First-principles data

## Ru(0001) surface covered by disordered RuO$_{2}$ with 3.8 OH/nm² (Ru native-oxide model), reaction Hf(NEtMe)4 → C12H31HfN4* + H* (by C-H scission; Hf(NEtMe)4 = tetrakis(ethylmethylamido)hafnium), slab cell with a surface area of 1.57 nm²
RPBE//r2SCAN+rVV10 results
remark: r2SCAN+rVV10 missed its lab check on barriers; a structure isn't fully relaxed; its electronic state is in doubt; one patch of a glass that a learned potential made
transition-state energy (relative to the separated reactants): 0.94 eV

## Co (0001), bare, dicarbonyl(cyclopentadienyl)cobalt adsorbed on a full inhibitor layer of aniline (bound by aniline → C6H6N* + ½ H2; 2.0 per nm²), slab cell with a surface area of 1.47 nm²
rev-vdW-DF2//r2SCAN+rVV10 results
remark: not checked against measurements; the inhibitors move aside, over an unknown barrier
molecular adsorption energy (negative if bound): -0.71 eV

## a-SiO$_{2}$ (4.1 OH/nm²), reaction [C8H17O3P]H* + MoO2Cl2 → [C8H17O3P]MoO2Cl* + HCl at a full inhibitor layer of octylphosphonic acid (bound by OctPO3H2 + OH* → PC8H18O3* + H2O; 4.1 per nm²), slab cell with a surface area of 1.45 nm²
ωB97M-V//r2SCAN+rVV10 results
remark: not checked against measurements; an unconfirmed saddle; one patch of a glass that a learned potential made; the slab has a lower form
transition-state energy (relative to the separated reactants): 0.26 eV
activation barrier (from the adsorbed state): 0.81 eV

## Si(100)-(2×1), with one OH and one H on each dimer, and every OH on the same side of the row, reaction Ru(tmm)(CO)3 → Ru(tmm)(CO)2* + CO (Ru(tmm)(CO)3 = tricarbonyl(trimethylenemethane)ruthenium) at a full inhibitor layer of (dimethylamino)trimethylsilane (bound by SiMe3(NMe2) + H* → SiC3H9* + C2H7N; 3.4 per nm²), 1.18 nm² cell, gas at 10 Pa
transition-state theory on HSE06-D3(BJ)//r2SCAN+rVV10 results
remark: not checked against measurements; a surface atom is drawn up, over an unknown barrier; from a constrained structure, not a true saddle; its electronic state is in doubt; other bonds change too; the final products' energy is unknown; with estimated vibrations
log10 of the net rate per site in s⁻¹, ignoring competing reactions (150 °C): -68.6
log10 of the net rate per site in s⁻¹, ignoring competing reactions (250 °C): -55.6
log10 of the net rate per site in s⁻¹, ignoring competing reactions (350 °C): -46.7